Compound, Space group, Case, Theory, Remark, Result
CaLa2Ir, -, "thin (11-20)-oriented layer, ~8 Å thick, indexed on the ordered crystal's axes, outermost Ca replaced by Sr", DFT-HSE06, -, workfunction 2.77 eV
SrIrCoB2, I-4m2, "(100) surface, 5.6 Å film", r2SCAN+rVV10, -, DOS within ~0.2 eV of EF 0.534 states/eV per atom
CdZn4SeTe4 (100) surface, Imm2, 8.6 Å thick film, DFT-HSE06, -, computed Eg^dir 2.556 eV
Zr2RuGe2, P4/mbm, -, DFT-PBEsol, -, lowest zone-center optical phonon frequency (negative if imaginary) -36.43 cm^-1
Pb5S2Se3, C2/m, "neutral Cu interstitial, 30-atom cell", DFT-r2SCAN, -, largest atomic shift in the host crystal 0.302 angstrom
AgRhGeS4, Imma, "neutral missing Rh atom, vs. pure elements, 28 atoms/cell", AM05, doubtful: it includes the strain energy of another functional's geometry, E_form 4.34 eV
Bi3Te2Se2, C2/m, "Br dopant on a Se site, x_Br = 10%", DFT-r2SCAN, -, DOS within ~0.4 eV of EF 0.358 states/eV per atom
Ga3NPSb, C2, "Se dopant on a Sb site, substituted fraction x = 1/5", DFT-PBEsol, doubtful: it relaxed to a cell whose proportions differ from the given one's by over 8%, DOS within ~0.4 eV of EF 0.158 states/eV per atom
HfZr2Se3Te3, -, "Sb dopant on a Te site (site 3 of 3) in a sheet, substituted fraction x = 1/9", DFT-PBEsol, -, workfunction 5.11 eV
CrFe2Al, F-43m, -, DFT-r2SCAN, -, cell parameter a 5.870 angstrom; density 6.261 g/cm3; mean nearest-neighbor separation 2.542 angstrom; average nearest-neighbor distance around Al (CN = 8) 2.542 angstrom
CuTeSe (001) surface, P2_13, 6.3 Å thick film, DFT-r2SCAN, -, mean nearest-neighbor separation 2.530 angstrom; film thickness (nucleus to nucleus) 4.709 angstrom; minimum interatomic distance 2.478 angstrom
CrPt5, Amm2, "Mo dopant on a Cr site, substituted fraction x = 1/6", DFT-r2SCAN, -, DOS within ~0.4 eV of EF 1.189 states/eV per atom; DOS spin polarization near EF 6.70 %; net spin magnetic moment per cell 3.243 μB; largest on-site spin moment 3.295 μB
ZnInNO, Pmc2_1, "neutral missing In atom, supercell of 32 atoms", rMS-RPBEl, -, net spin magnetic moment per cell 2.951 μB; largest on-site spin moment 0.628 μB
Sr2Cu3Se2O2, I4/mmm, "neutral missing Se atom, vs. pure elements, 36 atoms/cell", DFT-PBEsol, "doubtful: a missing or small moment may come from starting with too little spin, or none", E_form 2.77 eV
BaMgAu2, R-3m, -, MACE-MPA-0 (machine-learned potential), -, compression modulus 38 GPa
PdAl (110) surface, P2_13, 10.3 Å thick film, DFT-r2SCAN, -, mean nearest-neighbor separation 2.525 angstrom; film thickness (nucleus to nucleus) 9.560 angstrom; minimum interatomic distance 2.496 angstrom